Within r²SCAN+rVV10, a random alloy of Ge0.25Sn0.75Se [Pnma] is found to have a formation energy of -0.41 eV per atom.
Ta₂Bi₂SrO₉ [Cmc2₁, no. 36] was studied in r²SCAN+rVV10, where its formation energy equals -2.54 eV per atom.
Zn₃Se₂S [Cc, no. 9] was studied in r2SCAN, where its formation energy equals -0.89 eV per atom.
Within r2SCAN, zircon-type HfSiO₄ is found to have a formation energy of -3.45 eV per atom. When it is measured, the formation enthalpy is -2050.6 kJ/mol (hafnon (zircon structure), 298 K, drop solution calorimetry).
Within r2SCAN, Hf₂N [Pnnm, no. 58] is found to have a formation energy of -1.35 eV per atom.
Within r²SCAN+U, Ni2P2O7 [C2/m] is found to have a formation energy of -2.09 eV per atom.
MoHf₃C₄ [R3̄m, no. 166] was studied in r2SCAN, where its formation energy equals -0.80 eV per atom.
Within r2SCAN, a disordered solid solution of Ni₃Si₀.₅Ge₀.₅ [Pm3̄m, no. 221] is found to have a formation energy of -0.34 eV per atom.